DFT results

Formula & System & Functional & Remark & Result \\
\hline
amorphous indium gallium oxide with an atomic In:Ga ratio of 3:1 & O atom (bonded to 3 In at 2.09 to 2.10 Å), pristine structure from quench run 7 & r²SCAN with semicore states & such values missed their lab check; a learned potential made the glass & quadrupole coupling C_Q of ¹⁷O 3.64 MHz \\
amorphous InGaZnO_x (In/Ga/Zn molar ratio 2/3/1) & O atom (bonded to 3 In and 1 Ga; to 2 In and 1 Ga without the defect; 2.48 Å from the defect) at an O vacancy holding one H (charge -1; as H on metal; the missing O was bonded to 1 In, 2 Ga and 1 Zn; nearest metals Ga at 1.6 Å, Ga at 1.8 Å, Zn at 2.5 Å, In at 2.8 Å and Ga at 3.3 Å) & r2SCAN meta-GGA & such values missed their lab check; a learned potential made the glass; metals trap two of the electrons, and in HSE06 such forms are almost never as stable as charge +1 & quadrupole coupling C_Q of ¹⁷O 3.33 MHz; field-gradient asymmetry η 0.47 \\
amorphous indium gallium oxide with an atomic In:Ga ratio of 1:5 & O atom (bonded to 3 Ga; 2.60 Å from the defect) at an O vacancy with two H 4.2 and 7.2 Å away (charge +2; as one H on metal and a hydroxyl; the missing O was bonded to 3 Ga; the metals nearest to the vacant site are Ga at 1.9 Å, Ga at 2.2 Å, Ga at 2.3 Å, Ga at 3.0 Å and Ga at 3.0 Å) & HSE06 on r²SCAN geometries & such values missed their lab check; a learned potential made the glass & quadrupole coupling C_Q of ¹⁷O 6.31 MHz \\
amorphous InGaZnO_x (In/Ga/Zn molar ratio 3/1/1) & O atom (bonded to 3 In; 2.37 Å from the defect) at an O vacancy (charge +2; the missing O was bonded to 1 In, 1 Ga and 1 Zn; nearest metals In at 2.1 Å, Ga at 2.1 Å, Zn at 2.4 Å, In at 3.2 Å and Ga at 3.3 Å) & LAK on r²SCAN geometries & such values missed their lab check; a learned potential made the glass & quadrupole coupling C_Q of ¹⁷O 4.60 MHz \\